TaZn₁₆Si₁₅O₄₈ (P1) | r²SCAN (remark: the magnetic order is undecided) | largest atomic magnetic moment: 0.14 μ_B | magnetization: 0.01 T
dolomite-type BaTiB₂O₆ | DD-r2SCANH with spin-orbit coupling | calculated electronic band gap: 5.58 eV
barium tin niobium oxide Ba₄Sn₁₁NbO₁₆ (Pm), (101̄) slab | r²SCAN | E_surf: 0.37 J m⁻²
Ga₂SiSe (I4̄2d), start: r²SCAN | GW (G0W0@r2SCAN) | calculated electronic band gap: 1.98 eV
ordered Ga₀.₅Al₀.₅P (P4̄m2) | HSE06 | atomic volume: 20.4 A^3/atom
titanium germanide TiGe (P2₁3), (110) slab | r²SCAN | work function: 4.58 eV
KSbO3-type Ir₃La₃O₁₁, neutral V_O, in the oxygen-rich limit | r²SCAN | defect formation enthalpy ΔH_f: 2.79 eV
Nb2Cu3Sb4 (P63/mmc) | r²SCAN | atomic volume: 20.5 A^3/atom
erbium bismuth oxide ErBiO₃ (Ibca) | r²SCAN | atomic volume: 15.7 A^3/atom
NdCoAsH (P4/nmm) | r²SCAN | shear modulus: 61 GPa | E-modulus: 151 GPa
SrCuScTe3 (Cmcm) | r²SCAN | K_0: 43 GPa
ThAsS (P4/nmm) | r²SCAN | calculated electronic band gap: 0.00 eV
ordered Mn₅Ge₁.₅Si₁.₅ (Amm2) | r²SCAN | atomic volume: 13.3 A^3/atom
Cd₂OTe (I4̄2d) | r²SCAN | K_0: 66 GPa
ordered CdTe₀.₂Se₀.₈ (P3m1), neutral V_Se, in the selenium-rich limit | r2SCAN+rVV10 | defect formation enthalpy ΔH_f: 2.84 eV
1T-TiTe₂ | optB88-vdW | theoretical density: 6.10 g/cm3 | formation energy with respect to competing phases: -31 meV per atom | density of states at the Fermi level: 0.51 per eV per atom [expt.: density 6.28 g/cm³]